First-principles data

crystal; symmetry; case; functional; remark; result
AlFeF5; Immm; gap: HSE06, wavelength: 589, thickness: 500; r2SCAN+U with independent particles and HSE06's gap, at long wavelengths; -; "zero-frequency IPA refractive index n(0) 1.43; static birefringence Δn (IPA) 0.002"
Ni12Fe3Li; Im-3m; (100)-oriented surface; r2SCAN; -; γ_surf 2.49 J/m²
ZnSnSbP; I212121; (103) surface; r2SCAN+rVV10; -; γ_surf 0.67 J/m²
RuC4O4F6; P-1; -; HSE06; -; computed E_g 2.11 eV
SnZrLi; P4/nmm; -; r2SCAN; -; magnetic moment per atom 0.00 μ_B/atom
GaPd2CeSi; P4/nmm; (101)-oriented surface; r2SCAN; -; γ_surf 1.40 J/m²
Zn3Co; P63/mmc; -; r2SCAN; -; "maximum local magnetic moment 1.51 μ_B; net magnetization 0.00 T; absolute value of the spin polarization at E_F 0.00 %; FM stabilisation energy against the most favourable competing order -63 meV per magnetic atom"
CaMgSi; Pnma; -; derived from AFQMC on cohesion (with the RPA's size correction); -; electron correlation contribution to the cohesive energy 1.31 eV atom⁻¹
Fe6GeB2; C2/m; -; r2SCAN; -; ΔH_f -0.14 eV atom⁻¹
BeLu2Si; P21/m; -; r2SCAN; -; magnetic moment per atom 0.12 μ_B/atom
CsCl-type FeSi; -; -; r2SCAN; not an altermagnet; "degree of spin polarisation of a current flowing in the best direction 0.00 %; largest altermagnetic band splitting 0.00 eV; mean altermagnetic band splitting 0.000 eV"
chalcopyrite CdSiAs2; I-42d; -; r2SCAN+rVV10; -; B_0 71 GPa